Within r2SCAN, an In atom (with a share of the trapped electrons; neighbours O at 2.10, 2.13 and 2.25 Å; nearest metal In at 3.03 Å; 3.24 Å from the defect) at an O vacancy holding one H (charge -1; as H on metal; the missing O was bonded to 2 Ga and 2 Zn; nearest metals Ga at 1.8 Å, Zn at 2.5 Å, Ga at 2.9 Å, In at 3.3 Å and Zn at 3.5 Å) in a-InGaZnO₄ (low density, 5.24 g/cc) (remark: not checked against measurements; a learned potential made the glass; it may ionize in a larger cell; metals trap two of the electrons, and in HSE06 such forms are almost never as stable as charge +1; includes a lasting rearrangement of the glass; without the cell's charged background, about 0.2 eV higher per unit of positive charge; with the core hole its sign may differ) is found to have an In 1s binding energy shift without final-state effects, relative to the In average in the defect-free film of -0.30 eV and an In 1s BE shift (initial state only, same atom, defective minus pristine) of -0.09 eV.